DFT results

| Compound | Symmetry | Case | Theory | Remark | Result |
|---|---|---|---|---|---|
| AlN | - | H–B defect pair (H_i–B_Al), spin state with total moment 0 μB for defect charge +1 and 1 μB for defect charge 0 | HISS | one charge is never the lowest (negative U); such values missed their lab check | PL FWHM (0 K, electron capture, initial charge +1) 0.52 eV; emission bandwidth at 0 K for hole capture by a center of charge 0 0.86 eV |
| alpha-Al2O3 | - | Mg–Hf defect pair (MgAl–HfAl), charge -1, spin 1/2, about C3 symmetry, nucleus: Al with 6 O at 1.86 to 1.99 Å, 3.73 Å from the atom with the most spin | HSE06 | - | ²⁷Al C_Q 2.70 MHz; asymmetry parameter η 0.00; net spin within the atom's Voronoi cell 0.013 electrons; p-orbital spin population in the atom's PAW sphere 0.001 electrons; integrated d spin density inside the atomic PAW sphere 0.001 electrons |
| near-interface Ge dangling-bond defect backed by one Ge and two Si at SiO2 on relaxed Si0.5Ge0.5(001) | - | 0.9 Å into the Si0.5Ge0.5 from interface 1, total charge 0, reaction: Ge• + HCl → Ge-Cl + H | r2SCAN | one path at one site in one model; the released atom ends up bonded, not free; an end point may not be fully relaxed; more than one step, with one saddle converged; the path dips below its start; the path dips below its end; the products have a lower arrangement; only H's modes are counted; not checked against measurements | vibrational zero-point term in the forward activation barrier for ¹H -0.101 eV; ZPE correction to the forward barrier (D) -0.072 eV; zero-point vibrational energy correction to the reverse activation barrier, ordinary hydrogen (¹H) -0.044 eV; zero-point energy correction to the reverse barrier for deuterium -0.031 eV; ZPE correction to the reaction energy (H) -0.058 eV; ZPE correction to ΔE_rxn with D in place of H -0.041 eV |
| clean InAs(001) beta2(2x4) | - | reaction CCl4(g) → CCl3* + Cl* (dissociative adsorption; CCl3 goes to the As atom and Cl to the In atom) at a threefold atom at the trench's edge and the dimer atom that it bears (bare In and bare As), A = 2.96 nm² per surface cell | rev-vdW-DF2//r²SCAN+rVV10 | not checked against measurements | E_ads of the unreacted molecule (negative = bound) -0.44 eV; reaction energy ΔE, separated reactants → product -1.89 eV |
| TiSi2 | Fddd | randomly placed Ru atoms on Ti sites, 11.9 per 100 lattice sites, or 36% of the Ti sites | r²SCAN on PBEsol geometries | - | approximate Ti share of the projected DOS at the Fermi level 51 %; approximate Si share of the projected DOS at the Fermi level 17 %; approximate Ru share of the projected DOS at the Fermi level 32 % |
| anatase-type TiO2 with Ti-site co-doping by 3 Ta and 1 Li per 16 formula units | - | most stable configuration found, fully relaxed cell, orthorhombic Pmm2, parent anatase axes with a ≤ b | PBEsol on r²SCAN+rVV10 geometries | this method missed its lab check | electronic contribution to the permittivity along a 6.35; clamped-ion permittivity along the b axis 6.28; optical permittivity ε_∞ along c 5.75 |
| Ge–O bond cleavage in Ge(OH)3-OGe(OH)3 (a cluster model of GeO2) by H3PO4 in aqueous solution | - | associative path, 1 extra explicit water, 1 M etchant | ωB97M-V/SMD//B3LYP-D4 | this method missed its lab check; the change with temperature is unreliable | effective activation Gibbs energy at 80 °C (maximum rise above the lowest preceding minimum, reactants included) 44.8 kJ/mol; lg(k/s⁻¹) per bond from Eyring theory at 80 °C and c(etchant) = 1 mol/L 6.2; effective activation Gibbs energy at 160 °C (maximum rise above the lowest preceding minimum, reactants included) 62.4 kJ/mol; lg(k/s⁻¹) per bond from Eyring theory at 160 °C and c(etchant) = 1 mol/L 5.4 |
| clean Ge(001)-(2×1) surface | - | band of the wag of BH2 bonded to two Ge (one mode per cell) at the reacting site after the step BH3(g) → BH2* + H* (at the two atoms of one dimer (bare Ge and bare Ge)), in-plane cell area of 2.6 nm² | r²SCAN+rVV10 | other bonds also changed, which the equation doesn't show; the product may have lower forms | harm. freq. 749 cm^-1; ω_harm (D in place of H) 612 cm^-1 |
| one Sn adatom at the A step of Hf(0001), the step with a square microfacet | - | - | transition-state theory on r²SCAN+rVV10 with PBEsol's prefactor | this method missed its lab check on barriers; the slab's magnetism may be an artefact | interlayer mass-transport rate per path, hopping mechanism, downward, at 25 °C 4.5e-08 s⁻¹; interlayer mass-transport rate per path, hopping mechanism, downward, at 100 °C 0.00039 s⁻¹; interlayer mass-transport rate per path, hopping mechanism, downward, at 250 °C 12 s⁻¹; interlayer mass-transport rate per path, hopping mechanism, downward, at 400 °C 3600 s⁻¹ |
| otherwise clean InN(10-10) | - | reaction Al(CH3)2* + H* → AlCH3* + CH4(g) (elimination from an adsorbed fragment; the group's CH3 leaves with the other site's H) at two bonded surface atoms (In-H and N-Al(CH3)2), 1.61 nm² cell | RPBE//r²SCAN+rVV10 | not checked against measurements; the surface rearranged as it relaxed | forward barrier from the beginning of the reaction path 1.26 eV; reverse activation energy from the adsorbed products 1.72 eV |
| cubic perovskite TiSrO3 | - | substitutional Ca on the Sr site (CaSr) | r²SCAN with HSE06 band edges | the carriers may be the host's own; a charge may not be stable | maximum stable charge state 2 e |
| bixbyite In2O3 | Ia-3, #206 | Ge–C defect pair (GeIn–CO), lowest-energy configuration for each charge state | HSE06 | not checked against measurements | lowest (most negative or least positive) strain derivative of the formation energy among defect orientations, (001) biaxial tension, charge state +3, Fermi level at the valence band maximum -139 meV/%; max. slope of formation energy vs. (001) biaxial tensile strain across orientational variants of the defect, q = +3, E_F = VBM -74 meV/%; minimum ∂E_form/∂ε over orientations, uniaxial tension along [110] with lateral relaxation, charge state +3, Fermi level at E_v -135 meV/%; max. dE_f/dε over orientations (uniaxial stress ∥ [110], tensile ε > 0, q = +3, E_F = E_VBM) 85 meV/% |